Calculations on a neutral Ti vacancy (11-fold site) in Ti6ZnTe2 (space group P-62m) (27-atom cell) with r2SCAN meta-GGA yield an average outward breathing displacement of the defect's nearest neighbours of -0.022 Å and a maximum host-atom displacement Δr<sub>max</sub> of 0.089 Å.

Calculations on CoAuIn (space group #156) with v2-sregTM yield a density of states within about 0.2 eV of the Fermi energy of 0.586 states/eV per atom, a near-E<sub>F</sub> spin polarization of -36.41 % and a maximum atom-resolved spin moment of 1.299 μ_B.

With DFT (PBEsol), we obtain for the V<sub>Ta</sub><sup>0</sup> defect (13-fold site) in Ta<sub>5</sub>Sb<sub>4</sub> (space group #87) (periodic cell with 27 atoms) a density of states within about 0.4 eV of the Fermi energy of 0.475 states/eV per atom.

Calculations on Sc<sub>4</sub>Rh<sub>2</sub>PtGa (space group #166) with r2SCAN meta-GGA yield a density of states within about 0.4 eV of the Fermi energy of 0.504 states/eV per atom.